Computed values

When a defect pair of a Cl-for-C substitution and interstitial O in 4H-SiC (global-minimum configuration found for each charge state) is calculated with DFT (r2SCAN) (remark: not checked against measurements), the relaxation volume (charge +3, Fermi level at the valence band top) is 20.9 Å³, the relaxation volume (charge +3, Fermi level at the conduction band bottom) is 21.9 Å³, the slope of the formation energy with tensile biaxial strain in the (001) plane (charge +3, Fermi level at the valence band top) is -736 meV/%, the slope of the formation energy with tensile strain under uniaxial stress along [100] (charge +3, Fermi level at the valence band top, minimum over orientations) is -354 meV/% and the slope of the formation energy with tensile strain under uniaxial stress along [100] (charge +3, Fermi level at the valence band top, maximum over orientations) is -191 meV/%.